Computed values

When polar orthorhombic (Pca21) HfO2 with Ba on 6.25% of the cation sites and compensating vacancies on 3.12% of the O sites ((111) film at +2% biaxial strain, one quasi-random Hf30Ba2O62 cell) is calculated with r2SCAN+rVV10, the Q_Bader(Ba), mean is 1.54 e, the Q_Bader(Hf), mean is 2.72 e and the Q_Bader(O), mean is -1.37 e.